Calculated properties

r2SCAN + harmonic transition-state theory run on O vacancy in the vicinity of the a-In2O3/a-HfO2 interface, 1.6 Å into the amorphous In2O3 from interface 2, total charge +1, reaction: H in the O vacancy → the vacancy + H on a nearby anion (remark: one path at one site in one model; may include a change elsewhere in the stack; the products have a lower arrangement; only H's modes are counted; no tunnelling; not checked against measurements) finished: kinetic isotope effect on the reverse rate, hydrogen over deuterium (at 125 °C) = 4.9, kinetic isotope effect on the reverse rate, hydrogen over deuterium (at 400 °C) = 2.6